Computed values

DFT-HSE06 gives tetragonal Sr2Cu2PdO4Cl2 (I4/mmm) a computed minimum direct band gap of 2.86 eV. DFT-HSE06 gives orthorhombic CsSnBi (Imm2) a computed minimum direct band gap of 1.01 eV.